Calculated properties

K2TiO2(O2) (Pbcn) / HSE / volume per atom 14.9 Å³/atom
Na2ThBr4Cl2 (P42/mnm) / r²SCAN+rVV10 / density ρ 3.89 g cm⁻³ / E_hull (compound itself excluded from the hull) 39 meV/atom / cohesive energy E_c 3.94 eV atom⁻¹